First-principles data

Al(CH3O)(CH3)* → Al(CH3O)* + CH3* on D0₂₃ ZrAl3(110) (Al-terminated) by RPBE//rev-vdW-DF2 → activation barrier relative to the adsorbed reactant 0.84 eV
amorphous In-Zn oxide (In:Zn = 1:2), Zn atom (bonded to 4 O; 3.82 Å from the defect) at an O vacancy with one H 2.5 Å away (charge -1; as H on metal; the missing O was bonded to 1 In and 3 Zn; the metals nearest to the vacant site are In at 1.6 Å, Zn at 1.8 Å, Zn at 1.8 Å, Zn at 2.1 Å and In at 3.4 Å) by DFT-r2SCAN (remark: such values missed their lab check; a learned potential made the glass; it may ionize in a larger cell; metals trap two of the electrons, and in HSE06 such forms are almost never as stable as charge +1) → C_Q(⁶⁷Zn) -20.2 MHz, electric-field-gradient (EFG) asymmetry η 0.33
one B atom on a suspended h-BN monolayer with a N-centred tetravacancy (the N and its three nearest neighbours removed), position: landing site by RPBE-D3(0) on r2SCAN+rVV10 geometries (remark: bonds of the sheet break open) → total spin magnetic moment 1 Bohr magnetons
gaseous MgCp(OtBu), name: (tert-butoxo)(cyclopentadienyl)magnesium by binary-encounter-Bethe (BEB) theory on G0W0 levels//ωB97X-D3(BJ) (remark: this method missed its lab check) → total electron ionization (EI) cross-section maximum 28.3 Å²
gaseous SiCl2(thf), name: dichloro(tetrahydrofuran)silicon by G0W0@ωB97X-D3(BJ)//ωB97X-D3(BJ) → ionization energy of occupied level 13, counted from the highest, degenerate levels grouped 16.0 eV, ionization energy of occupied level 14, counted from the highest, degenerate levels grouped 16.4 eV, ionization energy of occupied level 15, counted from the highest, degenerate levels grouped 18.2 eV, ionization energy of occupied level 16, counted from the highest, degenerate levels grouped 18.7 eV
polar o-phase (Pca21) HfO2 (111) film with 6 layers of metal ions and vacuum on both sides, polarization along c, 1×2 surface cell, positive and negative polar surfaces bearing 2 OH⁻ and 2 H⁺ respectively, La-doped (2 on Hf sites, with 1 O vacancy, per 90 Å² cell), dopants in the surface cation layer on the negative side by LDA on r2SCAN+rVV10 geometries (remark: the same calculation in r2SCAN+rVV10 missed its lab check; includes a lasting rearrangement of the host) → energy of segregation from the slab's innermost layers (negative when energetically favourable) -1.671 eV per La
reaction Al(N(CH3)2)(dmap)* → Al(dmap)* + N(CH3)2* on Al/Cu-terminated η2-CuAl(001) (axes b < c < a), dmap: 1-dimethylamino-2-propoxide by harmonic transition-state theory on RPBE//rev-vdW-DF2 → log10 k_fwd (s⁻¹) at 200 °C 4.0, log10 k_fwd (s⁻¹) at 300 °C 5.7, log10 k_fwd (s⁻¹) at 400 °C 7.0, log10 of the reverse rate constant in s⁻¹ at 300 °C, per site at unit coverages 6.1
reaction ScCp3(g) + 1/2 Si2Cl6(g) + 3 H2(g) → ScSi(s) + 3 CpH(g) + 3 HCl(g) by ωB97M(2) with measured sublimation enthalpies and rev-vdW-DF2's formation energy of the solid (remark: the same calculation in ωB97M-V missed its lab check) → ΔHr at 298 K 3.89 eV
H2 adsorbed on Si-terminated PtSi(011) (axes b < a < c) with 5.1 H per nm² adsorbed beforehand, lateral cell area: 1.58 nm² by optB88-vdW//rev-vdW-DF2 (remark: the same calculation in rev-vdW-DF2 missed its lab check on clean surfaces; an adsorbed state may be short-lived) → change in adsorption energy relative to the clean surface (positive = weaker binding) 0.00 eV
Ge-doped polar orthorhombic Hf0.75Zr0.25O2 (Pca2₁) with Ge on 3.12% of cation sites, no applied stress, one SQS realization with cell contents Hf23Zr8GeO64 by DFT-PBEsol → average low-frequency dielectric constant at constant strain 23.6, εaa(0) at fixed strain, a being the long axis 20.4, κ along b (static, fixed strain) 26.1, polar-axis (c) static dielectric constant, strain-clamped 24.2
titanium monosilicide in Pnma, vanadium atom occupying a Ti lattice site by RPBE on r2SCAN geometries (remark: not checked against measurements) → V impurity formation energy, referenced to bulk V and bulk Ti 0.80 eV
wurtzite-type AlN with indium substituted on 8.33% and lutetium on 8.33% of the cation sites, 0 GPa, one Al40In4Lu4N48 quasirandom supercell, spatially uniform +P to −P switching through P6_3/mmc by DFT-r2SCAN (remark: the same calculation in r2SCAN+rVV10 missed its lab check; real films switch at far lower fields) → theoretical intrinsic coercivity from the steepest slope of the polarization-reversal path, forward 32.1 MV/cm, Ec (intrinsic, max. path slope, backward) 31.3 MV/cm